crystal  symmetry  system  theory  remark  result
C15 TaBe₂  -  structure optimized with r2SCAN  LAK + Boltzmann transport with a constant mean free path  the same calculation in r2SCAN missed its lab check; the mean Hall coefficient's sign depends on the scattering that is assumed  ordinary weak-field Hall coefficient at 295 K (negative if electron-like) -0.326 ×10⁻¹⁰ m³/C
BaIr₂B₂  I4/mmm, no. 139  structure optimized with r2SCAN  LAK + Boltzmann transport with a constant relaxation time  the same calculation in r2SCAN missed its lab check on Hall coefficients for a constant mean free path  ordinary weak-field Hall coefficient at 295 K (negative if electron-like) (field along a) -10.4 ×10⁻¹⁰ m³/C; ordinary weak-field Hall coefficient at 295 K (negative if electron-like) (field along c) 9.97 ×10⁻¹⁰ m³/C; ordinary weak-field Hall coefficient at 295 K (negative if electron-like) (averaged over directions) -3.63 ×10⁻¹⁰ m³/C
TlCu₆S₄  I4/mmm, no. 139  structure optimized with r2SCAN  r²SCAN + SOC + Boltzmann transport with a constant mean free path  the same calculation in r2SCAN missed its lab check; so anisotropic that a polycrystal's value can lie far from the mean  ordinary weak-field Hall coefficient at 295 K (negative if electron-like) (field along a) 5.90 ×10⁻¹⁰ m³/C; ordinary weak-field Hall coefficient at 295 K (negative if electron-like) (field along c) 9.92 ×10⁻¹⁰ m³/C; ordinary weak-field Hall coefficient at 295 K (negative if electron-like) (averaged over directions) 7.24 ×10⁻¹⁰ m³/C
La₂IrIn₈  P4/mmm, no. 123  structure optimized with r2SCAN  LAK + Boltzmann transport with a constant relaxation time  the same calculation in r2SCAN missed its lab check on Hall coefficients for a constant mean free path; so anisotropic that a polycrystal's value can lie far from the mean  ordinary weak-field Hall coefficient at 295 K (negative if electron-like) (field along a) -3.31 ×10⁻¹⁰ m³/C; ordinary weak-field Hall coefficient at 295 K (negative if electron-like) (field along c) -4.87 ×10⁻¹⁰ m³/C; ordinary weak-field Hall coefficient at 295 K (negative if electron-like) (averaged over directions) -3.83 ×10⁻¹⁰ m³/C
P-Ti₃AlC  -  structure optimized with r2SCAN  LAK + Boltzmann transport with a constant mean free path  the same calculation in r2SCAN missed its lab check; the lattice has imaginary phonons at 295 K in one or more functionals  ordinary weak-field Hall coefficient at 295 K (negative if electron-like) 2.29 ×10⁻¹⁰ m³/C
La₂PBr₂  P3̄m1, no. 164  structure optimized with r2SCAN  r²SCAN + Boltzmann transport with a constant relaxation time  this method missed its lab check on Hall coefficients for a constant mean free path; without dispersion, so weakly bound layers or chains may lie too far apart; so anisotropic that a polycrystal's value can lie far from the mean; numerically unsure, as it hardly conducts in one direction  ordinary weak-field Hall coefficient at 295 K (negative if electron-like) (field along a) -8.57 ×10⁻¹⁰ m³/C; ordinary weak-field Hall coefficient at 295 K (negative if electron-like) (field along c) -7.67 ×10⁻¹⁰ m³/C; ordinary weak-field Hall coefficient at 295 K (negative if electron-like) (averaged over directions) -8.27 ×10⁻¹⁰ m³/C
Pd₅Ga₃  Pbam, no. 55  structure optimized with r2SCAN, axes chosen so that b > a > c  r²SCAN + Boltzmann transport with a constant relaxation time  this method missed its lab check on Hall coefficients for a constant mean free path; a component's sign depends on the scattering that is assumed  ordinary weak-field Hall coefficient at 295 K (negative if electron-like) (field along a) 0.447 ×10⁻¹⁰ m³/C; ordinary weak-field Hall coefficient at 295 K (negative if electron-like) (field along b) 0.824 ×10⁻¹⁰ m³/C; ordinary weak-field Hall coefficient at 295 K (negative if electron-like) (field along c) -1.56 ×10⁻¹⁰ m³/C; ordinary weak-field Hall coefficient at 295 K (negative if electron-like) (averaged over directions) -0.095 ×10⁻¹⁰ m³/C
La₂Zn₅Sn  Cmcm, no. 63  r2SCAN-relaxed structure, a < c < b  LAK + Boltzmann transport with a constant mean free path  the same calculation in r2SCAN missed its lab check; the mean Hall coefficient's sign depends on the scattering that is assumed; so anisotropic that a polycrystal's value can lie far from the mean  ordinary weak-field Hall coefficient at 295 K (negative if electron-like) (field along a) -2.14 ×10⁻¹⁰ m³/C; ordinary weak-field Hall coefficient at 295 K (negative if electron-like) (field along b) 2.38 ×10⁻¹⁰ m³/C; ordinary weak-field Hall coefficient at 295 K (negative if electron-like) (field along c) 0.885 ×10⁻¹⁰ m³/C; ordinary weak-field Hall coefficient at 295 K (negative if electron-like) (averaged over directions) 0.375 ×10⁻¹⁰ m³/C
LiNi₂Si  Fm3̄m, no. 225  structure optimized with r2SCAN  LAK + Boltzmann transport with a constant mean free path  the same calculation in r2SCAN missed its lab check  ordinary weak-field Hall coefficient at 295 K (negative if electron-like) 0.116 ×10⁻¹⁰ m³/C
LiCu₂Si  Fm3̄m, no. 225  -  r²SCAN + Boltzmann transport with electron-phonon scattering  this method missed its lab check on Hall coefficients for a constant mean free path  ordinary weak-field Hall coefficient at 295 K (negative if electron-like) 1.45 ×10⁻¹⁰ m³/C; phonon-limited Hall mobility at 295 K 27 cm²/(V s)
L21 Pd₂ZrAl  -  structure optimized with r2SCAN  HSE06 + Boltzmann transport with a constant relaxation time  the same calculation in r2SCAN missed its lab check on Hall coefficients for a constant mean free path; the lattice has imaginary phonons at 295 K in one or more functionals  ordinary weak-field Hall coefficient at 295 K (negative if electron-like) 0.364 ×10⁻¹⁰ m³/C
ZrTi₂Ga₄  I4/mmm, no. 139  structure optimized with r2SCAN  HSE06 + Boltzmann transport with a constant mean free path  the same calculation in r2SCAN missed its lab check; so anisotropic that a polycrystal's value can lie far from the mean  ordinary weak-field Hall coefficient at 295 K (negative if electron-like) (field along a) 3.10 ×10⁻¹⁰ m³/C; ordinary weak-field Hall coefficient at 295 K (negative if electron-like) (field along c) 2.90 ×10⁻¹⁰ m³/C; ordinary weak-field Hall coefficient at 295 K (negative if electron-like) (averaged over directions) 3.03 ×10⁻¹⁰ m³/C
LuIr₃B₂  P6/mmm, no. 191  structure optimized with r2SCAN  r²SCAN + Boltzmann transport with a constant mean free path  this method missed its lab check; the mean Hall coefficient's sign depends on the scattering that is assumed; the bands' parts of the mean Hall coefficient nearly cancel, so unequal scattering could change even its sign; so anisotropic that a polycrystal's value can lie far from the mean  ordinary weak-field Hall coefficient at 295 K (negative if electron-like) (field along a) 1.37 ×10⁻¹⁰ m³/C; ordinary weak-field Hall coefficient at 295 K (negative if electron-like) (field along c) -4.93 ×10⁻¹⁰ m³/C; ordinary weak-field Hall coefficient at 295 K (negative if electron-like) (averaged over directions) -0.730 ×10⁻¹⁰ m³/C
Sc₃Ni₂Si₃  Cmcm, no. 63  r2SCAN-relaxed structure, a < b < c  r²SCAN + Boltzmann transport with a constant relaxation time  this method missed its lab check on Hall coefficients for a constant mean free path  ordinary weak-field Hall coefficient at 295 K (negative if electron-like) (field along a) -5.31 ×10⁻¹⁰ m³/C; ordinary weak-field Hall coefficient at 295 K (negative if electron-like) (field along b) 4.80 ×10⁻¹⁰ m³/C; ordinary weak-field Hall coefficient at 295 K (negative if electron-like) (field along c) 10.0 ×10⁻¹⁰ m³/C; ordinary weak-field Hall coefficient at 295 K (negative if electron-like) (averaged over directions) 3.17 ×10⁻¹⁰ m³/C
YIrSn  Pnma  r2SCAN structure, axes b < a < c  r²SCAN + Boltzmann transport with a constant relaxation time  this method missed its lab check on Hall coefficients for a constant mean free path; a component's sign depends on the scattering that is assumed; so anisotropic that a polycrystal's value can lie far from the mean  ordinary weak-field Hall coefficient at 295 K (negative if electron-like) (field along a) 7.62 ×10⁻¹⁰ m³/C; ordinary weak-field Hall coefficient at 295 K (negative if electron-like) (field along b) 2.81 ×10⁻¹⁰ m³/C; ordinary weak-field Hall coefficient at 295 K (negative if electron-like) (field along c) 2.60 ×10⁻¹⁰ m³/C; ordinary weak-field Hall coefficient at 295 K (negative if electron-like) (averaged over directions) 4.34 ×10⁻¹⁰ m³/C
BaAu₂In₂  Pnma, no. 62  r2SCAN-relaxed structure, b < a < c  r²SCAN + Boltzmann transport with a constant relaxation time  this method missed its lab check on Hall coefficients for a constant mean free path; so anisotropic that a polycrystal's value can lie far from the mean  ordinary weak-field Hall coefficient at 295 K (negative if electron-like) (field along a) 3.46 ×10⁻¹⁰ m³/C; ordinary weak-field Hall coefficient at 295 K (negative if electron-like) (field along b) 8.77 ×10⁻¹⁰ m³/C; ordinary weak-field Hall coefficient at 295 K (negative if electron-like) (field along c) 4.81 ×10⁻¹⁰ m³/C; ordinary weak-field Hall coefficient at 295 K (negative if electron-like) (averaged over directions) 5.68 ×10⁻¹⁰ m³/C
La₂PI₂  P3̄m1, no. 164  structure optimized with r2SCAN  r²SCAN + SOC + Boltzmann transport with a constant relaxation time  the same calculation in r2SCAN missed its lab check on Hall coefficients for a constant mean free path; without dispersion, so weakly bound layers or chains may lie too far apart; so anisotropic that a polycrystal's value can lie far from the mean; numerically unsure, as it hardly conducts in one direction  ordinary weak-field Hall coefficient at 295 K (negative if electron-like) (field along a) -4.03 ×10⁻¹⁰ m³/C; ordinary weak-field Hall coefficient at 295 K (negative if electron-like) (field along c) -8.57 ×10⁻¹⁰ m³/C; ordinary weak-field Hall coefficient at 295 K (negative if electron-like) (averaged over directions) -5.54 ×10⁻¹⁰ m³/C
fcc Ir  -  structure optimized with r2SCAN  LAK + Boltzmann transport with a constant mean free path  the same calculation in r2SCAN missed its lab check; the mean Hall coefficient's sign depends on the scattering that is assumed  ordinary weak-field Hall coefficient at 295 K (negative if electron-like) -0.123 ×10⁻¹⁰ m³/C
Mo3Pd2N  P4132  r2SCAN structure  HSE06 + Boltzmann transport with a constant relaxation time  the same calculation in r2SCAN missed its lab check on Hall coefficients for a constant mean free path; the mean Hall coefficient's sign depends on the scattering that is assumed  ordinary weak-field Hall coefficient at 295 K (negative if electron-like) 5.70 ×10⁻¹⁰ m³/C
LaCuSb₂  P4/nmm, no. 129  structure optimized with r2SCAN  LAK + Boltzmann transport with a constant mean free path  the same calculation in r2SCAN missed its lab check; without dispersion, so weakly bound layers or chains may lie too far apart; the mean Hall coefficient's sign depends on the scattering that is assumed; so anisotropic that a polycrystal's value can lie far from the mean  ordinary weak-field Hall coefficient at 295 K (negative if electron-like) (field along a) 11.4 ×10⁻¹⁰ m³/C; ordinary weak-field Hall coefficient at 295 K (negative if electron-like) (field along c) 5.79 ×10⁻¹⁰ m³/C; ordinary weak-field Hall coefficient at 295 K (negative if electron-like) (averaged over directions) 9.56 ×10⁻¹⁰ m³/C
CaBe2Ge2-type LaIr₂Si₂  -  structure optimized with r2SCAN  LAK + Boltzmann transport with a constant relaxation time  the same calculation in r2SCAN missed its lab check on Hall coefficients for a constant mean free path; so anisotropic that a polycrystal's value can lie far from the mean  ordinary weak-field Hall coefficient at 295 K (negative if electron-like) (field along a) 6.53 ×10⁻¹⁰ m³/C; ordinary weak-field Hall coefficient at 295 K (negative if electron-like) (field along c) -0.073 ×10⁻¹⁰ m³/C; ordinary weak-field Hall coefficient at 295 K (negative if electron-like) (averaged over directions) 4.33 ×10⁻¹⁰ m³/C
La₅RuPb₃  P6₃/mcm, no. 193  structure optimized with r2SCAN  PBEsol + Boltzmann transport with a constant mean free path  the same calculation in r2SCAN missed its lab check; the mean Hall coefficient's sign depends on the scattering that is assumed; so anisotropic that a polycrystal's value can lie far from the mean  ordinary weak-field Hall coefficient at 295 K (negative if electron-like) (field along a) 2.62 ×10⁻¹⁰ m³/C; ordinary weak-field Hall coefficient at 295 K (negative if electron-like) (field along c) 8.88 ×10⁻¹⁰ m³/C; ordinary weak-field Hall coefficient at 295 K (negative if electron-like) (averaged over directions) 4.71 ×10⁻¹⁰ m³/C
ScPtGa  Pnma, no. 62  r2SCAN-relaxed structure, b < a < c  LAK + Boltzmann transport with a constant mean free path  the same calculation in r2SCAN missed its lab check; a component's sign depends on the scattering that is assumed; so anisotropic that a polycrystal's value can lie far from the mean  ordinary weak-field Hall coefficient at 295 K (negative if electron-like) (field along a) 3.19 ×10⁻¹⁰ m³/C; ordinary weak-field Hall coefficient at 295 K (negative if electron-like) (field along b) -0.202 ×10⁻¹⁰ m³/C; ordinary weak-field Hall coefficient at 295 K (negative if electron-like) (field along c) -0.702 ×10⁻¹⁰ m³/C; ordinary weak-field Hall coefficient at 295 K (negative if electron-like) (averaged over directions) 0.761 ×10⁻¹⁰ m³/C
Y₂Zn₁₇  R3̄m, no. 166  structure optimized with r2SCAN  PBEsol + Boltzmann transport with a constant mean free path  the same calculation in r2SCAN missed its lab check; the mean Hall coefficient's sign depends on the scattering that is assumed; may not be converged  ordinary weak-field Hall coefficient at 295 K (negative if electron-like) (field along a) 0.725 ×10⁻¹⁰ m³/C; ordinary weak-field Hall coefficient at 295 K (negative if electron-like) (field along c) 2.46 ×10⁻¹⁰ m³/C; ordinary weak-field Hall coefficient at 295 K (negative if electron-like) (averaged over directions) 1.30 ×10⁻¹⁰ m³/C
LiMo₆S₈  R3̄, no. 148  structure optimized with r2SCAN  r²SCAN + Boltzmann transport with a constant relaxation time  this method missed its lab check on Hall coefficients for a constant mean free path  ordinary weak-field Hall coefficient at 295 K (negative if electron-like) (field along a) 1.78 ×10⁻¹⁰ m³/C; ordinary weak-field Hall coefficient at 295 K (negative if electron-like) (field along c) 0.729 ×10⁻¹⁰ m³/C; ordinary weak-field Hall coefficient at 295 K (negative if electron-like) (averaged over directions) 1.43 ×10⁻¹⁰ m³/C
YPt2Sn  P63/mmc  r2SCAN structure  r²SCAN + Boltzmann transport with a constant mean free path  this method missed its lab check; so anisotropic that a polycrystal's value can lie far from the mean  ordinary weak-field Hall coefficient at 295 K (negative if electron-like) (field along a) 2.36 ×10⁻¹⁰ m³/C; ordinary weak-field Hall coefficient at 295 K (negative if electron-like) (field along c) 4.58 ×10⁻¹⁰ m³/C; ordinary weak-field Hall coefficient at 295 K (negative if electron-like) (averaged over directions) 3.10 ×10⁻¹⁰ m³/C
TaRuSi  Ima2, no. 46  structure optimized with r2SCAN, axes chosen so that b > a > c  HSE06 + Boltzmann transport with a constant relaxation time  the same calculation in r2SCAN missed its lab check on Hall coefficients for a constant mean free path; so anisotropic that a polycrystal's value can lie far from the mean  ordinary weak-field Hall coefficient at 295 K (negative if electron-like) (field along a) -4.09 ×10⁻¹⁰ m³/C; ordinary weak-field Hall coefficient at 295 K (negative if electron-like) (field along b) -6.91 ×10⁻¹⁰ m³/C; ordinary weak-field Hall coefficient at 295 K (negative if electron-like) (field along c) -1.36 ×10⁻¹⁰ m³/C; ordinary weak-field Hall coefficient at 295 K (negative if electron-like) (averaged over directions) -4.12 ×10⁻¹⁰ m³/C
Zr₃Au₂Al  Fd3̄m, no. 227  structure optimized with r2SCAN  r²SCAN + Boltzmann transport with a constant mean free path  this method missed its lab check; the bands' parts of the mean Hall coefficient nearly cancel, so unequal scattering could change even its sign  ordinary weak-field Hall coefficient at 295 K (negative if electron-like) 5.30 ×10⁻¹⁰ m³/C
Lu₅Ge₃C  P6₃/mcm, no. 193  structure optimized with r2SCAN  r²SCAN + Boltzmann transport with a constant mean free path  this method missed its lab check; the bands' parts of the mean Hall coefficient nearly cancel, so unequal scattering could change even its sign; so anisotropic that a polycrystal's value can lie far from the mean  ordinary weak-field Hall coefficient at 295 K (negative if electron-like) (field along a) 10.4 ×10⁻¹⁰ m³/C; ordinary weak-field Hall coefficient at 295 K (negative if electron-like) (field along c) -13.5 ×10⁻¹⁰ m³/C; ordinary weak-field Hall coefficient at 295 K (negative if electron-like) (averaged over directions) 2.42 ×10⁻¹⁰ m³/C
BiPd₂O₄  P1̄, no. 2  r2SCAN-relaxed structure, a < b < c  r²SCAN + Boltzmann transport with a constant mean free path  this method missed its lab check; it has a gap, or nearly one, in some functional, so may be no metal; a component's sign depends on the scattering that is assumed; so anisotropic that a polycrystal's value can lie far from the mean  ordinary weak-field Hall coefficient at 295 K (negative if electron-like) (averaged over directions) -25.4 ×10⁻¹⁰ m³/C
Ca₂Pt₂Cd  Immm, no. 71  r2SCAN-relaxed structure, a < b < c  r²SCAN + SOC + Boltzmann transport with a constant mean free path  the same calculation in r2SCAN missed its lab check  ordinary weak-field Hall coefficient at 295 K (negative if electron-like) (field along a) -0.875 ×10⁻¹⁰ m³/C; ordinary weak-field Hall coefficient at 295 K (negative if electron-like) (field along b) -2.51 ×10⁻¹⁰ m³/C; ordinary weak-field Hall coefficient at 295 K (negative if electron-like) (field along c) -1.97 ×10⁻¹⁰ m³/C; ordinary weak-field Hall coefficient at 295 K (negative if electron-like) (averaged over directions) -1.78 ×10⁻¹⁰ m³/C
C15b ZrCu₅  -  -  r²SCAN + Boltzmann transport with electron-phonon scattering  this method missed its lab check on Hall coefficients for a constant mean free path  ordinary weak-field Hall coefficient at 295 K (negative if electron-like) -0.667 ×10⁻¹⁰ m³/C; phonon-limited Hall mobility at 295 K 2.0 cm²/(V s)